Calculated properties

A surface Mg atom (bonded to 5 O, and to O of the adsorbate; 1.1 Å below the adsorbate-free surface's top heavy atom; one of 3 alike) beside reacted atomic O (turned into HO2 (with OH from the slab, on Mg)) on MgO(111) after surface hydroxylation, with 13.1 OH/nm² in bridging positions (coverage 1.09 per nm²) was studied in r2SCAN ΔSCF on r2SCAN+rVV10 geometries (remark: other products may be lower), where its Mg 2p3/2 CLS relative to the substrate component equals 0.09 eV, its initial-state part of BE(Mg 2p3/2) − BE(substrate Mg 2p3/2) equals -0.08 eV and its Mg 2p3/2 core-level shift from the substrate line (final-state part only) equals 0.17 eV.